DFT results

According to PBEsol, lateral P diffusion within the coincidence-lattice interface of Cu(111) on N-terminated TiN(111) (surface cell ratio 4:3, misorientation 30°, ε1 = -2.4% and ε2 = -2.4% in TiN) (remark: the same calculation in r2SCAN missed its lab check; an idealized interface) has an energy of substitutional P above the most favourable P configuration there of 0.00 eV, a relative stability of the P_Cu–V_Cu pair (energy above the most stable P state there) of 0.30 eV and a P interstitial(cy) energy relative to the P ground-state configuration there of 2.24 eV.